First-principles data

Compound & Space group & Case & Method & Bader charge on W for defect charge state q = 0 [e] \\
\hline
BiSbTe$_{3}$ & P2/m, #10 & substitutional tungsten impurity at the antimony site (W$_{\mathrm{Sb}}$), atomically ordered alloy & r²SCAN+rVV10 & 0.88 \\